Formula  Space group  System  Method  Remark  A(⁹¹Zr) principal value (smallest in magnitude) [MHz]  Intermediate-magnitude principal value of the ⁹¹Zr hyperfine tensor [MHz]  ⁹¹Zr principal hyperfine coupling constant of largest magnitude [MHz]
HfZrO4  Pc  interstitial N, polar orthorhombic phase, Hf and Zr in alternate (001) planes, charge -2, spin 1/2, about C1 symmetry, nucleus: Zr with 1 N at 2.11 Å and 7 O at 2.14 to 2.61 Å, 2.11 Å from the atom with the most spin  hybrid DFT (HSE06)  this charge is never the stable one; the isotropic part is numerically unsure by about 3 MHz; the isotropic part lacks core polarization  10.5  13.8  14.9
baddeleyite (zirconium(IV) oxide)  -  lanthanum-on-zirconium substitution, charge 0, spin 1/2, about C1 symmetry, nucleus: Zr with 7 O at 2.06 to 2.26 Å, 6.83 Å from the atom with the most spin  hybrid DFT (HSE06)  a lower, rearranged state exists; the isotropic part is numerically unsure by about 3 MHz; the isotropic part lacks core polarization  -1.45  -1.51  -2.38